Computed values

[rSCAN] Al7 P4 Sb3 [R3m, rhombohedral] (remark: doubtful: it includes the strain energy of another functional's geometry): ΔEf = -0.46 eV/atom